First-principles data

When tetragonal Cu2AgAlS4 (No. 121) is calculated with PET-OMAD-S (machine-learned potential), the elastic constant C44 is 22.28 GPa and the Poisson's ratio (Hill average) is 0.411. We ran MACE-MPA-0 (machine-learned potential) on tetragonal Li2TlAsS4 (No. 121) and found that its elastic constant C44 is 9.67 GPa, its Poisson's ratio (Hill average) is 0.317, its longitudinal speed of sound in a polycrystal is 3.169 km/s, its transverse speed of sound in a polycrystal is 1.642 km/s and its elastic Debye temperature is 192.1 K.